With PBEsol, we obtain for Sn$_{3}$GeTe$_{3}$Se (R3m) (-2% isotropic strain within the (0001) plane) a calculated band-gap energy of 0.00 eV.
With B3LYP, we obtain for SnPbSeTe (Pmn2$_{1}$) (at a pressure of 6 GPa) a calculated band-gap energy of 0.99 eV.